Simulation summary

Mg4ZnSeTe4 [I-4m2, tetragonal] | PBEsol | heat of formation -0.80 eV per atom